1. nitrogen incorporated in place of oxygen in an amorphous InGaZnO4 network quenched at 3 kelvin per picosecond, nearest neighbors of the original O atom: Ga (1.88 Å), Zn (2.02 Å), Zn (2.10 Å), In (2.29 Å): r²SCAN (remark: a learned potential made the glass; not checked against measurements, and a related check on crystals missed; a single hole may be bound too weakly; one site in one model; includes a lasting rearrangement of the glass) effective two-electron correlation energy (U_eff) -0.27 eV
2. surface-bound AlCl on the (0001) facet of ruthenium, periodic surface cell of 1.02 square nanometres: rev-vdW-DF2 (remark: not checked against measurements; the surface itself rearranges) adsorption energy per adsorbate averaged over the adlayer, 12.8 per square nanometre, negative if bound -2.67 eV
3. one adsorbed iridium atom at a step with a triangular microfacet (B type) on the (111) surface of copper: transition-state theory on PBEsol with r²SCAN+rVV10's prefactor (remark: the same calculation in r2SCAN+rVV10 missed its lab check on barriers; the adatom is metastable, as it's lower once it enters or rearranges the surface) interlayer mass-transport rate per path, hopping mechanism, downward, at 25 °C 2.1e-07 s⁻¹, interlayer mass-transport rate per path, hopping mechanism, downward, at 100 °C 0.0014 s⁻¹, interlayer mass-transport rate per path, hopping mechanism, downward, at 250 °C 30 s⁻¹, interlayer mass-transport rate per path, hopping mechanism, downward, at 400 °C 7700 s⁻¹
4. the gas-phase reaction ZnH(SMe) → Zn + MeSH: transition-state theory on ωB97M(2)//PBE0-D3(BJ) (remark: not checked against measurements) log10 of the high-pressure-limit rate constant in s⁻¹ at 200 °C -16.6, log10 of the high-pressure-limit rate constant in s⁻¹ at 300 °C -11.3, log10 of the high-pressure-limit rate constant in s⁻¹ at 400 °C -7.6
5. isolated neutral Ag–Au atom pair, lowest-energy state found, zero impact parameter, as a function of c.m. collision energy: scalar-relativistic PBE0 (remark: not checked against measurements) r_min at 1000 eV 0.749 Å, r_min at 3000 eV 0.551 Å
6. the gas-phase ion-pair formation e⁻ + i-C3F7I → CF3CICF3⁺ + F⁻ + e⁻, parent molecule: heptafluoro-2-iodopropane: ωB97M-V//ωB97X-D3(BJ) (remark: not checked against measurements) 0 K thermochemical threshold energy 10.40 eV
7. one Ne atom on free-standing monolayer h-BN with a triangular nine-atom hole (six B and three N) whose 9 rim atoms each carry one H, at the transition state for passing through: r²SCAN+rVV10 perpendicular distance to the sheet mid-plane 0.01 Å, off-center distance from the middle of the defect, parallel to the surface 0.42 Å, partial charge on Ne (Bader) -0.01 e, d_min(guest Ne–sheet H) 2.35 Å, d_min(guest Ne–sheet N) 3.07 Å, pore expansion (mean in-plane displacement of the nearest atoms away from the guest) 0.02 Å
8. aqueous germanium–germanium bond oxidation in the Ge(GeH3)(OH)2–GeH3 cluster model of Ge with ClO⁻ as the oxidant, stepwise oxidative pathway, 1 M etchant, 3 added explicit waters: ωB97M-V/SMD//B3LYP-D4 (remark: this method missed its lab check) electronic energy of the reactant complex relative to the isolated reactants -51.0 kJ/mol, ΔE‡_el (separated reactants → TS1, Ge-O bond formation) -34.3 kJ/mol, electronic energy of INT (adduct) relative to infinitely separated reactants -43.3 kJ/mol, electronic energy of the second transition state relative to the separated reactants (Ge-O forms, Ge-Ge breaks and O-Cl breaks) 8.3 kJ/mol, relative electronic energy of the product complex (separated reactants set to zero) -429.0 kJ/mol
9. MoAl12 (No. 204), r2SCAN-optimized geometry: r²SCAN product of bulk resistivity and electron mean free path, ρ₀λ, for constant mean free path 21.8 ×10⁻¹⁶ Ω m²
10. amorphous oxide with a metal composition of In:Ga:Zn = 1:3:2, Ga atom (neighbours O at 1.85, 1.87, 1.92, 2.01 and 2.07 Å; nearest metal Ga at 2.80 Å; 5.24 Å from the defect) at an O vacancy (charge +1; the missing O was bonded to 2 In, 1 Ga and 1 Zn; nearest metals In at 2.0 Å, In at 2.0 Å, Ga at 2.2 Å, Zn at 2.5 Å and Zn at 3.6 Å): r²SCAN (remark: not checked against measurements; a learned potential made the glass; this method's Ga and In couplings were 30 to 70% too small in two measured radicals; the isotropic part lacks core polarization; this form is never the stable one in HSE06) ⁶⁹Ga isotropic hyperfine coupling constant 49.9 MHz, ⁶⁹Ga principal hyperfine coupling (smallest in magnitude) 48.1 MHz, principal value of A(⁶⁹Ga) with the second-largest magnitude 48.5 MHz, ⁶⁹Ga HFC tensor principal value of greatest magnitude 53.1 MHz
11. cyclo[C(CHCH2)CHCHCHCHCH] adsorbed on Mo(321): rev-vdW-DF2 shortest adsorbate-to-substrate C–Mo bond distance 2.21 Å, length of the longest C-C bond within the adsorbed species 1.48 Å
12. Cl_O in amorphous In-Zn oxide (In:Zn = 1:5), at an O position whose bonds to Zn were 1.94, 1.94, 2.03 and 2.14 Å long before the defect was created: HSE06 (relaxed in HSE06) (remark: a learned potential made the glass; not checked against measurements; one site in one model; includes a lasting rearrangement of the glass) (1+/1−) thermodynamic transition level below the conduction band edge -1.24 eV
13. bare AlN(10-10), band of the rock of CH3 bonded to N (the 3rd highest in wavenumber of 4 such; one mode per cell) at the reacting site after the step SiMe3(NMe2) → SiMe3* + NMe2*, slab model with a cell area of 0.9 nm²: PBEsol (remark: not checked against measurements; the product may have lower forms; rough, from few k-points) infrared intensity per cell, sum of the two in-plane polarizations 0.1 km/mol
14. wurtzite AlN with Lu on 8.33% of the cation sites, (0001) film at +1% biaxial strain, one quasi-random Al44Lu4N48 cell, uniform polarization reversal through the layered hexagonal structure: r²SCAN (remark: the same calculation in r2SCAN+rVV10 missed its lab check; real films switch at far lower fields) intrinsic coercive field for forward switching, from the steepest slope of the energy path 31.8 MV/cm, intrinsic switching field from the maximum slope of the energy path, backward 31.7 MV/cm
15. BuPO3H2 adsorbed on bare Cu2O(111), coverage 0.81 per nm², intact: r²SCAN+rVV10 shortest O(adsorbate)-Cu(surface) bond length 1.82 Å, closest H···O hydrogen-bonding contact from adsorbate O-H to the acceptor O 1.62 Å, largest-magnitude change in O-H bond length on adsorption (signed) 0.052 Å, largest-magnitude change in P-O bond length on adsorption (signed) 0.046 Å
16. pseudomorphic Re overlayer on Ta(100): r²SCAN+rVV10 (remark: this method missed its lab check on wetting) differential formation energy per atom of monolayer 1, unstrained bulk metal reference (wetting if negative) 0.19 eV, layer 2 addition energy per atom, relative to the equilibrium bulk metal 0.35 eV, layer 3 addition energy per atom, relative to the equilibrium bulk metal 0.11 eV, change in surface energy on adding the first monolayer, relative to the bulk metal 0.29 J/m^2, energy released per atom on forming the first monolayer from free gas-phase atoms (positive if exothermic) 7.77 eV, energy cost per atom of placing the first monolayer in the second layer, with the substrate's top layer above it -0.78 eV